{"compound": "Sb_Si at the (211) twin boundary in C11b WSi2", "system": "Si-site substitution at the loosest site, GB area per solute 0.85 nm²", "method": "r²SCAN", "remark": "not checked against measurements", "impurity segregation energy with respect to a substitutional lattice site in bulk WSi2 (negative if bound) [eV]": -1.24}